Simulation summary

Calculations on a neutral vacant Y site (site 2 of 3) in Y4S3O4 [Amm2, orthorhombic] (33-atom cell, from the pure elements) with BEEF-vdW (remark: doubtful: it includes the strain energy of another functional's geometry) yield an energy of formation of 10.54 eV.
Calculations on a neutral P vacancy in CeNi2P2 [I4/mmm] (25-atom cell, from the pure elements) with DFT (PBEsol) yield an energy of formation of 2.76 eV.
Calculations on a neutral Sn-on-Pt antisite (site 2 of 4) in Zr2Pt9Sn [P4/mmm, tetragonal] (24-atom cell, from the pure elements) with hybrid DFT (HSE06) (remark: doubtful: it includes the strain energy of another functional's geometry) yield an energy of formation of 2.76 eV.
With hybrid DFT (HSE06), we obtain for a neutral vacant Au site (next to 3 Ag and 9 Au) in Au5Ag2 [P-1, triclinic] (28-atom cell, Ag-rich) (remark: doubtful: it includes the strain energy of another functional's geometry) an energy of formation of 0.65 eV.
With TM, we obtain for a neutral vacant Te site (site 2 of 3) in Pb4GeTe5 [C2/m, monoclinic] (30-atom cell, from the pure elements) (remark: doubtful: it includes the strain energy of another functional's geometry) an energy of formation of 2.24 eV.
With mBEEF, we obtain for a neutral vacant P site (next to 4 Ga) in ordered In0.4Ga0.6P0.6Sb0.4 [Cm, monoclinic] (30-atom cell, from the pure elements) (remark: doubtful: it includes the strain energy of another functional's geometry) an energy of formation of 2.55 eV.
With r2SCAN+SOC, we obtain for a neutral Sn vacancy in AuCu2Sn3 [R-3c] (24-atom cell, from the pure elements) (remark: doubtful: it includes the strain energy of another functional's geometry) an energy of formation of 1.38 eV.
With DFT (r2SCAN), we obtain for a neutral Ni-on-Al antisite in NiAl6 [R-3, rhombohedral] (63-atom cell, Ni-rich) an energy of formation of -1.11 eV.
With r2SCAN+D3(BJ), we obtain for a neutral Sr-on-Ba antisite in ordered LiBa0.5Sr0.5Sb [P-3m1, trigonal] (24-atom cell, from the pure elements) (remark: doubtful: it includes the strain energy of another functional's geometry) an energy of formation of 0.19 eV.
With MACE-MPA-0 (machine-learned potential), we obtain for a neutral vacant Co site in SrCoRuGe2 [I-4m2, tetragonal] (25-atom cell, from the pure elements) an energy of formation of 1.05 eV.
Calculations on a neutral Te interstitial in ordered Cd0.2Hg0.8Te [I-4, tetragonal] (30-atom cell, from the pure elements) with DFT-LDA (remark: doubtful: it includes the strain energy of another functional's geometry) yield an energy of formation of 1.31 eV.
With MACE-MPA-0 (machine-learned potential), we obtain for a neutral vacant Cu site in AgCu2Al2 [P4/mbm, tetragonal] (40-atom cell, from the pure elements) an energy of formation of 0.41 eV.